Calculations on the gas-phase dissociation Mg(EtCp)2⁺ → Mg(EtCp) + EtCp⁺ with ωB97M-V//ωB97X-D3(BJ) (remark: not checked against measurements; a ground state's spin is unsure) yield a dissociation energy (T = 0 K) of 3.88 eV.